First-principles data

Compound & Space group & System & Method & Remark & Result \\
\hline
K$_2$PbSnP$_2$ & P3m1 & - & PBEsol & without LO-TO splitting & highest Γ-point phonon frequency 296 cm⁻¹ \\
MoNiCu$_2$ & P4mm & - & HSE06 & without LO-TO splitting & highest Γ-point phonon frequency 265 cm⁻¹ \\
Hf2N & R-3m & - & optPBE-vdW & - & electronic DOS in a window of about ±0.2 eV centered on the Fermi energy 0.757 states/eV per atom; Fermi-surface average of v$_F$ 3.679 10⁵ m/s; ΔE (vs. P-3m1 phase) 82.58 meV per atom \\
Ta$_2$Nb$_2$Pt & Cm & - & PBEsol & without LO-TO splitting & highest Γ-point phonon frequency 239 cm⁻¹ \\
MgY$_2$Cu & P4/mmm & - & PBEsol & - & lowest zone-center optical phonon frequency (negative if imaginary) 95.44 cm⁻¹; phonon-limited resistivity along the c axis at 300 K 45.07 μΩ-cm; λ 0.469; electron MFP at 300 K 3.724 nm \\
VWSb4 & Cm & - & PET-OMAD-S (machine-learned potential) & - & volume per atom 21 A^3/atom \\
KAuC$_2$ & P4$_2$/mmc & under biaxial strain of +2.4% in the (001) plane & EV93 & - & calculated band gap E$_g$ 2.6 eV \\
Cd$_2$Zn$_4$S$_3$Te$_3$ & P3m1 & - & PBEsol & - & lowest zone-center optical phonon frequency (negative if imaginary) 20.17 cm⁻¹; κ$_l$,avg (300 K) 2.863 W m⁻¹ K⁻¹; 300 K lattice thermal conductivity (LTC) transverse to the c axis 3.446 W m⁻¹ K⁻¹; average lattice thermal conductivity of the isotopically pure crystal at 300 K 2.916 W m⁻¹ K⁻¹ \\